When a (100)-oriented surface of PtPdSi (space group I4̄m2) (10.1 Å thick) is calculated with PBEsol (remark: doubtful), the surface energy is 1.48 J/m2.